{"compound": "YGa3O6", "space_group": "R3", "method": "PBEsol", "static dielectric constant": 16.5}
{"compound": "YAlO3", "space_group": "R-3c", "method": "PBEsol", "static dielectric constant": 56.5, "measured": "YAlO3 (phase not stated): static permittivity 16 (77 K, at 10 GHz)"}
{"compound": "CaMg3F8", "space_group": "Immm", "method": "PBE", "static dielectric constant": 6.6}
{"compound": "InF3", "space_group": "R-3c", "method": "PBE", "static dielectric constant": 6.1}
{"compound": "AlB2P2As", "space_group": "P3m1", "method": "PBE", "static dielectric constant": 10.6}
{"compound": "zinc-blende BP", "space_group": "F-43m", "method": "PBEsol", "remark": "doubtful", "static dielectric constant": 9.4, "measured": "static permittivity 11 (cubic, 298 K)"}
{"compound": "HfTiO4", "space_group": "I41/a", "method": "PBEsol", "static dielectric constant": 31.2, "measured": "HfTiO4 (Pbcn): static permittivity 33.3 (ceramic, quenched (high) form)"}
{"compound": "Al2In2P2AsSb", "space_group": "Pmm2", "method": "PBEsol", "remark": "doubtful", "static dielectric constant": 14.0}
{"compound": "MgCdZnO3", "space_group": "P3m1", "method": "PBEsol", "remark": "doubtful", "static dielectric constant": 18.4}
{"compound": "rock-salt AgCl", "space_group": "Fm-3m", "method": "r2SCAN", "static dielectric constant": 11.0, "measured": "static permittivity 11.15 (298 K)"}
{"compound": "ordered Li0.5K0.5F", "space_group": "I-42d", "method": "PBE", "static dielectric constant": 8.4}
{"compound": "thenardite (Na2SO4)", "method": "r2SCAN", "static dielectric constant": 5.3, "measured": "static permittivity 7.9 (298 K)"}